With rev-vdW-DF2//r2SCAN+rVV10, we obtain for (2,4-dimethylpentadienyl)(ethylcyclopentadienyl)ruthenium adsorbed on a full inhibitor layer of pyridine (bound by pyridine → C5H4N* + ½ H2; 4.5 per nm²), less one molecule per cell, on clean (100)-oriented TiN surface (A = 1.78 nm² per cell) (remark: not checked against measurements; its electronic state is in doubt) a ΔE_ads for the molecularly adsorbed state (negative = stable) of -0.60 eV.
Calculations on HfI4 adsorbed on a full inhibitor layer of acetylacetone (enol) (bound by Hacac + NH2* → C5H7O2* + NH3; 3.4 per nm²), less one molecule per cell, on amorphous Si3N4 with 4.3 NH2 and 4.3 NH per nm² (1.16 nm² cell) with ωB97M-V//r2SCAN+rVV10 (remark: not checked against measurements; one patch of a glass that a learned potential made; the slab has a lower form) yield a ΔE_ads for the molecularly adsorbed state (negative = stable) of -1.74 eV.